Ta₆HfP₄ (No. 187)
functional: MACE-MPA-0 (machine-learned potential)
ΔH_f: -0.77 eV atom⁻¹

CsNaPdSe2 (Imm2)
functional: MACE-MPA-0 (machine-learned potential)
ΔH_f: -0.78 eV atom⁻¹

ZnSnSe₂ (No. 156)
functional: HSE06+D3(BJ)
ΔH_f: -0.46 eV atom⁻¹

HfZrSe₂Te₂ (No. 10)
functional: r2SCAN+rVV10
ΔH_f: -1.28 eV atom⁻¹

RhMg₃O₆ (No. 148)
functional: PBEsol
remark: doubtful: a missing or small moment may come from starting with too little spin, or none
ΔH_f: -1.85 eV atom⁻¹

W₃ZrS₅Te₃ (No. 156)
functional: r2SCAN+D3(BJ)
ΔH_f: -0.72 eV atom⁻¹

RuCrBr₆ (No. 12)
functional: rev-vdW-DF2
ΔH_f: -0.65 eV atom⁻¹

Al2SnS (I-42d)
functional: LAK
ΔH_f: -0.30 eV atom⁻¹